At the HSE06 hybrid DFT level, an O vacancy with added H near the interface of amorphous SiO2 on amorphous InGaZnO4 (model 2) (1.8 Å into the amorphous SiO2 from interface 2) (remark: one site in one model; shallow levels aren't counted; the passivant doesn't stay bonded at the defect; includes a wider rearrangement of the stack; its depth differs with its charge) shows a stable charge with the Fermi level at the VBM of amorphous InGaZnO4 of 3 e and a stable charge with the Fermi level at the CBM of amorphous InGaZnO4 of 1 e.